First-principles data

With rev-vdW-DF2, we obtain for Mn(CO)5I(s) (molecular crystal, space group Cmcm, 2 formula units per primitive cell) a mean bond length ⟨d(Mn–I)⟩ of 2.717 Å, a mean bond length ⟨d(Mn–C)⟩ of 1.844 Å, a shortest intermolecular oxygen–oxygen contact distance of 2.96 Å, an intermolecular d_min(O···C) of 3.24 Å, an intermolecular d_min(I···C) of 3.84 Å and an intermolecular d_min(Mn···O) of 4.35 Å.